Within r2SCAN+SOC, tetragonal CuIn3N2S2 in P-4m2 is found to have an average volume per atom of 18.2 A^3/atom.